monoclinic HfO2 (P21/c), Sn on Hf's site next to interstitial Cu, charge -1 by DFT (r2SCAN) (remark: such values missed their lab check) → initial-state O 1s binding-energy shift from the perfect crystal (one atom 3.1 Å from the defect's centre, the lower in value of 2 sorts there) -0.26 eV, initial-state O 1s binding-energy shift from the perfect crystal (one atom 3.1 Å from the defect's centre, the higher in value of 2 sorts there) -0.07 eV, initial-state O 1s binding-energy shift from the perfect crystal (one atom 3.3 Å from the defect's centre) -0.33 eV, initial-state O 1s binding-energy shift from the perfect crystal (one atom 3.5 Å from the defect's centre) -0.22 eV, initial-state O 1s binding-energy shift from the perfect crystal (one atom 4.2 Å from the defect's centre) -0.45 eV, initial-state O 1s binding-energy shift from the perfect crystal (one atom 4.5 Å from the defect's centre) -0.37 eV
TMS-capped α-cristobalite SiO2(101) with 2.4 nm⁻² OSi(CH3)3 and 2.4 nm⁻² OH, one impact of a neutral 25 eV Ar atom, perpendicular incidence, aimed 0.1 Å off the highest Si atom, path 0.87 Å from H (2.2 Å above the top) and 1.28 Å from C (1.2 Å above the top), substrate at 0 K, depths from the host's highest atom, positive downward, negative above by r²SCAN molecular dynamics (remark: the total energy wasn't well conserved; one trajectory, not a mean) → gain in potential energy (at 251.2 fs) 11.50 eV, gain in potential energy (at 373.1 fs) 9.59 eV
ordered Hf0.5Zr0.5O2 (#7), strontium at the hafnium position, overall spin moment 1 μB when the defect charge is -1, 0 μB when it is -2 by DFT (r2SCAN) (remark: one charge is never the lowest (negative U); such values missed their lab check) → effective phonon energy (charge -1, along the -1/-2 configuration coordinate) 27 meV, relaxation energy (charge -2, from the geometry of charge -1) 1.39 eV, Huang Rhys factor (charge -2, from the geometry of charge -1) 38, effective phonon energy (charge -2, along the -1/-2 configuration coordinate) 32 meV, emission width at 0 K (electron capture at charge -1) 0.61 eV
4H-SiC (P63mc), Nb on Si's site, 4H polytype, quasi-cubic (k) Si site, charge -1, 2 unpaired electrons, no free-carrier scattering, 1e20 defects/cm³, averaged over directions by PBEsol (partly with r²SCAN force constants) + T-matrix and Boltzmann transport (remark: the same calculation in r2SCAN missed its lab check on dopants that give free carriers; the defect's scattering is probably a little low; leaves out scattering by the defect's spin or reorientation; rough, as its electronic state depends on the k-points; sensitive to a small gap between the defect's levels) → lattice thermal conductivity at 300 K (free paths limited by boundaries to 20 nm) 23.9 W/(m K), lattice thermal conductivity at 300 K (free paths limited by boundaries to 100 nm) 48.2 W/(m K), lattice thermal conductivity at 300 K (free paths limited by boundaries to 1000 nm) 76.4 W/(m K)
GaN, complex formed by beryllium at the gallium position and zinc at the gallium position, charge -1, spin 1/2, about C1 symmetry, nucleus: Zn with 4 N at 1.97 to 2.30 Å, part of the defect, 2.3 Å from the atom with the most spin by hybrid DFT (HSE06) → quadrupole coupling eQVzz/h of ⁶⁷Zn 51.2 MHz, field-gradient asymmetry η 0.07, net spin on the atom (in its Voronoi cell) 0.040 electrons, net s spin on the atom (in its PAW sphere) -0.010 electrons, net p spin on the atom (in its PAW sphere) 0.017 electrons, net d spin on the atom (in its PAW sphere) 0.027 electrons
carbon-containing Σ = 3 (111)[1-10] symmetrical tilt (coherent twin) boundary in face-centred cubic Ir, boundary loaded with 1.3 solute atoms per nm² by RPBE (remark: the same calculation in r2SCAN missed its lab check; the solute's site lies off the boundary plane) → segregation energy from its most stable site in bulk Ir (negative if bound) (most stable site) 0.01 eV
monoclinic ZrO2 (P21/c), Ru on Zr's site, charge +2, spin 1, about C1 symmetry, nucleus: O with 1 Ru at 1.84 Å and 2 Zr at 2.29 to 2.30 Å, 1.84 Å from the atom with the most spin by PBEsol on HSE06 geometries (remark: the ground state is unsure) → isotropic ¹⁷O hyperfine coupling a -5.77 MHz, axial ¹⁷O hyperfine coupling b (A∥ = a + 2b) -11.0 MHz, quadrupole coupling eQVzz/h of ¹⁷O -4.80 MHz, net spin on the atom (in its Voronoi cell) 0.186 electrons